Calculated properties

According to r2SCAN meta-GGA, BaY2CuO5 (space group Pnma) (at 600 K) has a κL,a of 2.1 W/m·K, a b-axis lattice thermal conductivity of 2.6 W/m·K and a c-axis phonon thermal conductivity kph of 2.0 W/m·K.
According to r2SCAN+rVV10, PaOI2 (space group #160) (temperature: 600 K) has a lattice contribution to the thermal conductivity of 3.0 W/m·K, a kL (no isotope scattering) of 3.0 W/m·K, a lattice thermal conductivity of a polycrystal with 100 nm grains of 2.4 W/m·K, a thermal diffusivity due to phonons of 2.0 mm²/s, a constant-volume volumetric heat capacity ρc_v of 1.50 MJ/(m³ K) and a heat-capacity-weighted anharmonic phonon linewidth as a percentage of frequency of 2.0.